Simulation summary

## carbon (Fd-3m), diffusion of the S_{C}-Va_{C} complex, diamond-cubic, charge state 0
HSE06 results
remark: The program warned of excitonic_instability at the lowest form or on the highest hop, so an electronic state may not be the lowest
3D migration barrier: 8.18 eV
highest saddle-point energy for solute jumps: 8.18 eV

## gallium monoarsenide, interstitial chlorine (Cl_{i}) diffusion, zinc-blende, charge state +1
r²SCAN results
remark: not checked against measurements
3D migration barrier: 1.20 eV

## SiC, O migration by the interstitial mechanism, 3C, charge 0
CCSD(T) embedded in RPA+ results
remark: r2SCAN's barrier changed by +0.33 eV from the smaller supercell to the larger, so it may not be converged in the cell's size; r2SCAN's value in the smaller cell, where this and the later corrections are taken, differs from the larger cell's by 0.26 eV; this method missed its lab check
3D migration barrier: 2.90 eV

## hafnium(IV) silicate, interstitial argon (Ar_{i}) diffusion, zircon-type, charge state 0
CCSD(T) embedded in RPA+ results
remark: In this method r2SCAN's two structures are level within 0.03 eV, so they probably aren't its own minimum and saddle, and its own barrier may be higher; this method missed its lab check
barrier height for migration in the [0 0 1] direction: 0.02 eV

## aluminium nitride (P6_3mc), interstitial tantalum (Ta_{i}) diffusion, wurtzite, charge state +2, unpaired electrons: 1
HSE06 results
migration energy in the (0 0 1) plane: 1.62 eV

## Ga2O3, Ge migration by the interstitial mechanism, β-phase, charge +4
RPA+ on HSE06's orbitals results
remark: In r2SCAN a form with the displaced host atom further from the guest, or the host further rearranged, lies up to 0.1 eV below the lowest compact form; r2SCAN's value in the smaller cell, where this and the later corrections are taken, differs from the larger cell's by 0.27 eV; this method missed its lab check
barrier height for migration in the [0 0 1] direction: 0.89 eV

## moly disulfide, interstitial silicon (Si_{i}) diffusion, bulk 2H, charge state 0
CCSD(T) embedded in RPA+ results
remark: HSE06's gap at that k-point is only 0.21 eV in one structure, and the RPA is unsure at small gaps; The program warned of excitonic_instability and gap_may_close; The region's orbitals weren't clearly set apart from the rest in both structures, so the two regions may not be alike; The program warned of embedding_orbital_count_uncertain, excitonic_instability and gap_may_close; this method missed its lab check
diffusion barrier in the (0 0 1) plane: 0.93 eV

## zinc telluride, interstitial nitrogen (N_{i}) diffusion, zinc-blende, charge state 0, unpaired electrons: 1
RPA+ on r2SCAN's orbitals results
remark: The search reached its limit of time before it had tried every likely hop, so a lower path is likelier than usual; this method missed its lab check
3D migration barrier: 0.81 eV